Computed values

Calculations on PmCe3Na4S8 (R-3m) with r2SCAN shifted to the HSE06 gap yield a no(589 nm) of 2.18 and a refractive index along the c axis at 589 nm of 2.05. With r2SCAN shifted to the HSE06 gap, we obtain for sodium iron arsenide (P4/nmm) a no(589 nm) of 4.76 and a refractive index along the c axis at 589 nm of 3.21. Calculations on HgNa2KF8 (P2/m) with r2SCAN shifted to the HSE06 gap yield an index of refraction at 589 nm along a principal axis tilted 21° from a of 1.68, a refractive index along the b axis at 589 nm of 1.80 and a 589 nm refractive index for polarization 23° off the c-axis of 1.95. With r2SCAN+rVV10 shifted to the HSE06 gap, we obtain for NpKS2 (R-3m) a refractive index at a wavelength of 589 nm of 2.35. With r2SCAN+U shifted to the HSE06 gap, we obtain for V2TiK3O8 (C2/m) a 589 nm refractive index for polarization 16° off the c-axis of 2.24 and an index of refraction at 589 nm along a principal axis tilted 16° from a of 4.18. Calculations on potassium hexafluoroiridate(V) (R-3) with r2SCAN shifted to the HSE06 gap yield a refractive index at a wavelength of 589 nm of 1.40. With r2SCAN+U shifted to the HSE06 gap, we obtain for RhCoF6 (C2) a refractive index at a wavelength of 589 nm of 0.89. With r2SCAN+rVV10 shifted to the HSE06 gap, we obtain for BiGaV2S6 (P21/m) a n (E ∥ a, λ = 589 nm) of 2.75, a refractive index along c* at a wavelength of 589 nm of 3.35 and a refractive index along the b axis at 589 nm of 3.88. Calculations on W2AgSrO8 (P-1) with r2SCAN shifted to the HSE06 gap yield a refractive index at a wavelength of 589 nm of 1.81. Calculations on Li6OsO6 (R-3) with r2SCAN shifted to the HSE06 gap yield a refractive index at a wavelength of 589 nm of 1.06. With r2SCAN+U shifted to the HSE06 gap, we obtain for Fe2LaSr3O8 (Amm2) a refractive index at a wavelength of 589 nm of 1.40. Calculations on NaTeF6 (P312) with r2SCAN shifted to the HSE06 gap yield a no(589 nm) of 1.31 and a refractive index along the c axis at 589 nm of 1.28. Calculations on PtLaO3 (Pbcm) with r2SCAN shifted to the HSE06 gap yield a refractive index at a wavelength of 589 nm of 1.51. With r2SCAN+rVV10 shifted to the HSE06 gap, we obtain for potassium μ-oxo-bis(pentachlororuthenate(IV)) (I4/mmm) a refractive index at a wavelength of 589 nm of 2.98. Calculations on C23H15NO (P-1) with r2SCAN+rVV10 shifted to the HSE06 gap yield a refractive index at a wavelength of 589 nm of 2.87. Calculations on C18H32N8O6PtS4 (P-1) with r2SCAN+rVV10 shifted to the HSE06 gap yield a refractive index at a wavelength of 589 nm of 2.07 and a coefficient of direct absorption for 589 nm light of 32 per μm.